crystal  space group  system  functional  remark  specific surface energy [J/m^2]
C2 Cr1 Mo3 N2(11-20) surface  P3m1  7.0 Å thin film  PBEsol  -  3.24
calcium nitride(11-20) surface  P-3m1  5.8 Å thin film  r2SCAN+rVV10  -  1.40
Nb3 Pd2(1 0 1) surface  I4/mmm  8.3 Å thin film  HSE06  doubtful: it includes the strain energy of another functional's geometry  2.38
Au2 Sb1 Sn1(11-20) surface  R3m  10.3 Å thin film  r²SCAN  -  0.43